First-principles data

crystal  symmetry  system  functional  result
Sb2SeTe2  R3m  Mg substituting for Sb (next to 3 Se and 3 Te), 1 in 14  PET-OMat-S+D3(BJ) (machine-learned potential)  ΔE_sub -1.73 eV
CoPtCu  P3m1, no. 156  -  PBEsol  C13 131.1 GPa; C33 354.5 GPa; C44 75.06 GPa; maximum atom-resolved spin moment 1.730 μ_B; isotropic Poisson ratio (VRH) 0.309
rock-salt LiBr  Fm-3m  (001) surface, 16.5 Å film  PET-OMat-S (machine-learned potential)  specific surface energy 0.09 J/m2
Ca3GeN  Pm-3m, no. 221  -  PET-OMat-S (machine-learned potential)  bulk elastic modulus 53 GPa